Simulation summary

[HSE12] LuFe4Ge2 (P4_2/mnm, no. 136): net magnetization = 1.6 μB per atom
[PBEsol] iron(II) fluoride, (001)-oriented slab, thickness ≈ 10 Å (remark: not the ground state): net magnetization = 1.3 μB per atom
[PBEsol+SOC] UNiSb2 (P4/nmm), (101) surface, 7.7 Å film: net magnetization = 0.4 μB per atom
[HISS] NpSeO5 (P2_1/m, no. 11), nanosheet, 2-layer: net magnetization = 0.1 μB per atom
[rVV10] TiCr2TeS5 (Cm, no. 8): net magnetization = 0.5 μB per atom
[HSE06] YScMn2CSi2 (Cm, no. 8), (010) facet, 3.7 Å thin film: net magnetization = 1.2 μB per atom
[HISS] CoAu5In2 (Pm): net magnetization = 0.2 μB per atom
[r²SCAN] Sr2CuFeO3S (P4/nmm, no. 129), (100) facet, 3.8 Å thin film (remark: doubtful: a reported test of magnetic order or of stability may not show what is said of it): net magnetization = 0.6 μB per atom
[r²SCAN] Co4ZnSi3 (R3, no. 146): net magnetization = 0.3 μB per atom
[HLE17] MnZrS3 (P2_1/m, no. 11): net magnetization = 1.0 μB per atom
[HSEsol] Mn2Ga2Si, (0001) film, about 10 Å thick (on the ordered crystal's own axes), with In for the outermost Ga: net magnetization = 1.4 μB per atom
[rev-vdW-DF2] Rb2NaMnH6 (P-3m1), (11-20) surface, 8.9 Å film: net magnetization = 0.2 μB per atom
[r²SCAN] Ti2Mn2NiRuAl2 (P-4m2, no. 115): net magnetization = 0.5 μB per atom
[TM] TiAu2Ga (P4/mmm, no. 123): net magnetization = 0.2 μB per atom
[PBEsol] Co3Ni (Pm-3m), (111) surface, 8.0 Å film: net magnetization = 1.4 μB per atom
[HSEsol] Ta2CrS6 (C2/m, no. 12): net magnetization = 0.3 μB per atom
[HISS] Cs4RuO4 (I4/m, no. 87), (100) facet, 8.5 Å thin film (remark: not the ground state): net magnetization = 0.2 μB per atom
[HSE06] YTiGe (I4/mmm, no. 139): net magnetization = 0.6 μB per atom
[LDA] manganese aluminum, (100)-oriented slab, around 8 Å in thickness, indices relative to the ordered structure's axes, outermost Al exchanged for Sn: net magnetization = 1.1 μB per atom
[vdW-DF] CoTeBr (Pmmn, no. 59), nanosheet, 1L: net magnetization = 0.0 μB per atom
[PBEsol] TiAu2Al (P4/mmm, no. 123), (110) facet, 8.6 Å thin film: net magnetization = 0.3 μB per atom
[HISS] CuMoO4 (Cmcm), (110) surface, 4.8 Å film: net magnetization = 0.2 μB per atom
[PBEsol] Mn2ZrGe2, (100)-oriented slab, around 8 Å in thickness, indices relative to the ordered structure's axes, outermost Mn exchanged for Fe: net magnetization = 0.7 μB per atom
[PBEsol+SOC] IrCo4 (I4/m, no. 87): net magnetization = 1.3 μB per atom
[PBEsol+SOC] plutonium oxybromide (P4/nmm, no. 129), (100) facet, 8.1 Å thin film: net magnetization = 1.6 μB per atom
[LDA] Sc3Co2Pd (P4/mmm, no. 123), (110) facet, 8.9 Å thin film: net magnetization = 0.0 μB per atom
[LDA] CoNiCu2 (R3m, no. 160), (11-20) facet, 6.2 Å thin film: net magnetization = 0.6 μB per atom
[r2SCAN+D3(BJ)] vanadium diselenide (R3m, no. 160), nanosheet, 1L: net magnetization = 0.3 μB per atom
[vdW-DF2] Co5CuAl6 (Cmmm, no. 65): net magnetization = 0.1 μB per atom
[LDA] TiMn2Al (Fm-3m, no. 225) (remark: doubtful): net magnetization = 0.8 μB per atom
[PBEsol+U+SOC] TmPtSb (F-43m, no. 216): net magnetization = 0.6 μB per atom
[PBEsol] ZrTiAg, (100)-oriented slab, ~9 Å thick, outermost Ag replaced by Li: net magnetization = 0.2 μB per atom